| formula | case | method | remark | log₁₀ of the Arrhenius prefactor for the surface reaction starting from the adsorbed state, in s⁻¹, at 250 °C | log10(k/s⁻¹) from the adsorbed state at 250 °C |
|---|---|---|---|---|---|
| non-crystalline HfO2 with 6.7 surface OH groups per square nanometer | reaction OctPO3H2 → C8H18O3P* + H* (by O-H scission; OctPO3H2 = octylphosphonic acid), 2.39 nm² supercell, gas pressure 10 Pa | transition-state theory on r2SCAN+rVV10 | this method missed its lab check on sticking probabilities; a lower path may exist; one patch of a glass that a learned potential made; with estimated vibrations | 12.8 | 13.0 |
| bare Ru(0001) | reaction CoCp2 → C10H9Co* + H* (by C-H scission; CoCp2 = bis(cyclopentadienyl)cobalt) at a full inhibitor layer of acetic acid (bound by AcOH → C2H3O2* + ½ H2; 7.6 per nm²), 1.57 nm² cell, gas at 10 Pa | transition-state theory on r2SCAN+rVV10 | not checked against measurements; from a constrained structure, not a true saddle; the inhibitors move aside, over an unknown barrier; with estimated vibrations | 11.7 | -39.0 |
| bare TiN(100) | reaction RuCpEt(CO)2 → RuC9H10O2* (in which its C bonds to the surface's N; RuCpEt(CO)2 = dicarbonyl(cyclopentadienyl)(ethyl)ruthenium), 1.16 nm² cell, gas at 10 Pa | transition-state theory on r2SCAN+rVV10 | this method missed its lab check on sticking probabilities; the saddle may be that of another motion | 12.7 | 4.1 |
| clean Cu(111) | reaction Ru(tmm)(CO)3 → Ru(tmm)(CO)2* + CO* (Ru(tmm)(CO)3 = tricarbonyl(trimethylenemethane)ruthenium) at a full inhibitor layer of thiophene (bound by thiophene → C4H3S* + ½ H2; 4.7 per nm²), less one molecule per cell,, 1.48 nm² supercell, gas pressure 10 Pa | transition-state theory on r2SCAN+rVV10 | not checked against measurements; from a constrained structure, not a true saddle; the inhibitors move aside, over an unknown barrier; with estimated vibrations | 12.6 | -6.3 |